{"compound": "hexagonal Ge3Si3N8", "space_group": "P-6", "system": "(0001) biaxial strain, ε∥ = +2%, ε⊥ = 0", "method": "SevenNet-l3i5 (machine-learned potential)", "strain-induced change in total energy [meV/atom]": 13.18, "mean biaxial stress (tension positive) [GPa]": 8.742}
{"compound": "hexagonal Ba2CuTe3", "space_group": "P-6", "method": "PBE", "volume [Å^3/atom]": 48.0}